Q: What does r²SCAN give for Ba2CdZnO2Se2 (P3m1)?
A: The cell volume per atom is 24.3 Å3/atom.

Q: What does r²SCAN give for Dy3Os (Pnma)?
A: The cell volume per atom is 26.2 Å3/atom.

Q: What does r²SCAN give for orthorhombic LiTiO5P?
A: The Pugh ratio (K/G) is 1.69, the compressional wave velocity is 7.86 km/s, the transverse sound velocity is 4.52 km/s, the average elastic wave velocity vm is 5.02 km/s, the θ_Debye is 679 K and the minimum lattice contribution to the thermal conductivity is 1.9 W/m·K.

Task: estimate the r²SCAN result for Al8Rh2Co (Immm, no. 71).
Answer: Co–Al nearest-neighbor distance 2.55 Å and Rh–Al nearest-neighbor distance 2.56 Å

Task: estimate the r²SCAN+rVV10 result for In4MnCdS8 (P-4, no. 81).
Answer: energy above hull (E_hull) 60 meV atom⁻¹, E_coh 3.65 eV per atom and density 4.19 g/cm^3

Task: estimate the r²SCAN+rVV10 result for Cs2LiCmI6 (Fm-3m, no. 225).
Answer: Cs 5p electron count per atom (filled states) 6.0, occupied Cs 5p band center relative to the valence band maximum -7.49 eV, per-atom curium 6d orbital population (occupied states) 2.0, per-atom curium 5f orbital population (occupied states) 7.2, centroid of the occupied Cm 5f PDOS (VBM set to zero) -2.52 eV and I 5p electron count per atom (filled states) 5.5

Q: What does r²SCAN give for Ca2LiAtO6 (R-3, no. 148)?
A: The mean atoms-in-molecules (AIM) charge on Li is 0.92 e, the mean atoms-in-molecules (AIM) charge on Ca is 1.63 e, the mean atoms-in-molecules (AIM) charge on At is 3.31 e and the mean atoms-in-molecules (AIM) charge on O is -1.25 e.

Task: estimate the r²SCAN result for PuAcN3 (C2/m, no. 12).
Answer: cell volume per atom 15.6 Å3/atom

Q: What does r²SCAN+U give for UCs3Cl7 (Cm, no. 8)?
A: The E_f is -2.23 eV per atom.

Task: estimate the r²SCAN+rVV10 result for AuLaSb2 (P4/nmm, no. 129).
Answer: La 5d electron count per atom (filled states) 2.3, La 5d-band center vs. EF (occupied states) -2.65 eV, La 4f electron count per atom (filled states) 0.2, La 4f-band center vs. EF (occupied states) -1.45 eV, Au 5d electron count per atom (filled states) 9.7 and Au 5d-band center vs. EF (occupied states) -4.66 eV

Task: estimate the r²SCAN+rVV10 result for SnBaS3 (C2/c, no. 15).
Answer: average Bader volume of Ba 27.4 Å³, average Bader volume of Sn 14.2 Å³ and average Bader volume of S 28.8 Å³

Task: estimate the r²SCAN result for IrHf (Cmcm, no. 63).
Answer: Hf 5d electron count per atom (filled states) 2.9, Hf 5d-band center vs. EF (occupied states) -3.25 eV, Ir 5d electron count per atom (filled states) 8.0 and Ir 5d-band center vs. EF (occupied states) -3.30 eV